Computed values

At the DFT-PBEsol level, the (110) surface of V4Rh5 (space group I4/mmm) (11.3 Å film) shows a net magnetic moment of 0.32 μB per atom. According to HSE12, the (001) surface plane of perovskite YbVO$_3$ (5.2 Å film) has a net magnetic moment of 0.20 μB per atom. According to DFT-r2SCAN, the (110) surface plane of Zr$_3$Fe$_2$Ir (space group No. 123) (4.5 Å film) (remark: doubtful) has a net magnetic moment of 0.36 μB per atom. At the DFT-r2SCAN level, the (100) surface plane of WMnNi$_2$ (space group No. 139) (3.5 Å film) shows a net magnetic moment of 0.91 μB per atom. At the DFT-r2SCAN level, Fe$_3$Co$_3$NiPt (space group No. 12) shows a net magnetic moment of 1.91 μB per atom. At the DFT-HSE06 level, the (100) surface of Sr2Cu2CoO2S2 (space group I4/mmm) (3.8 Å film) shows a net magnetic moment of 0.31 μB per atom. At the DFT-HSE06 level, the (10-10) surface plane of W$_2$Fe$_3$Si (space group No. 194) (8.1 Å film) shows a net magnetic moment of 1.34 μB per atom. According to DFT-r2SCAN, Mn2Fe3Pd3Ni2 (space group P4mm) (remark: not the ground state) has a net magnetic moment of 2.01 μB per atom. At the r2SCAN+rVV10 level, CoAg$_2$Al$_2$ (space group No. 160) shows a net magnetic moment of 0.32 μB per atom. According to DFT-PBEsol, the (311) surface plane of L12 MnPt$_3$ (space group No. 221) (5.8 Å film) has a net magnetic moment of 1.11 μB per atom. At the DFT-r2SCAN level, the (10-10) surface plane of CrFe$_3$Sb$_4$ (space group No. 164) (3.4 Å film) shows a net magnetic moment of 1.47 μB per atom. At the DFT-PBEsol level, orthorhombic perovskite SmScO$_3$ shows a net magnetic moment of 1.00 μB per atom.